Computed values

compound, symmetry, case, functional, remark, result
AlGaIn5N7, #160, +2.4% (0001) biaxial strain, GFN1-xTB (tight binding), -, E_strain 7.894 meV/atom; average of the two in-plane principal stresses (tension taken as positive) 3.225 GPa
C15 Al2Y, -, -1% (001) biaxial strain, PET-MAD-S 1.6 (machine-learned potential), without LO-TO splitting, top zone-centre optical mode 375 cm⁻¹